## pyrrole adsorbed on bare monoclinic HfO2(-111), coverage 0.76 per nm², intact
HSE06-D3//r2SCAN+rVV10 results
E_slab+ads − E_slab − E_ads,free: -1.34 eV

## Ru(acac)2(CO)2 adsorbed on Ru(0001) precovered with 7.5 O per nm², 1.59 nm² cell, acac: acetylacetonate
rev-vdW-DF2 results
remark: this method missed its lab check on clean surfaces
chemisorption or physisorption energy (negative if bound): -1.96 eV
shift in adsorption energy vs. the clean surface (positive if weaker): 0.92 eV

## CH3 adsorbed at Al/Ni-terminated NiAl(110) with 3.0 nm⁻² of pre-adsorbed Me-amd, 1.64 nm² cell, Me-amd: N,N'-dimethylacetamidinate
RPBE//rev-vdW-DF2 results
remark: the same calculation in rev-vdW-DF2 missed its lab check on clean surfaces
chemisorption or physisorption energy (negative if bound): -0.59 eV

## HfCp(NMe2)3 adsorbed on bare GaAs(110), molecular adsorption, coverage 0.74 nm⁻²
HSE06-D3//r2SCAN+rVV10 results
remark: the same calculation in r2SCAN+rVV10 missed its lab check
E_slab+ads − E_slab − E_ads,free: -1.67 eV